monoclinic Pb4ZnTe5 (space group C2/m) was studied in TASK, where its calculated bandgap equals 0.6 eV.
CrNi2Al3 (space group P4/mmm) (+2% biaxial strain in the (001) plane, other dimensions held) was studied in MACE-MPA-0 (machine-learned potential) (remark: not the ground state), where its energy difference ΔE with respect to the unstrained lattice equals 8.618 meV per atom and its avg. in-plane stress (+ = tension) equals 5.206 GPa.